DFT results

bare Ag(111), ordered monolayer of the phosphonic acid C12H11O3P (R-PO(OH)2 → RPO3H* + ½ H2, R = biphenyl-4-yl), 4.63 molecules per nm², 2 per cell by rev-vdW-DF2 (remark: this kind of calculation missed its lab check; such tilts were far too large) → average chain tilt angle with respect to the surface normal 0.5 °
adsorbate-free rutile-type GeO2(110), ordered monolayer of the phosphonic acid C10H6F17O3P (R-PO(OH)2 → RPO3H* + H*, R = 1H,1H,2H,2H-perfluorodecyl, H* on a surface anion), areal density 3.74 nm⁻², 2-molecule supercell by rev-vdW-DF2 (remark: this kind of calculation missed its lab check; sensitive to the slab's thickness; such tilts were far too large; a proton has passed between the heads, so the equation gives their average form) → average chain tilt angle with respect to the surface normal 20 °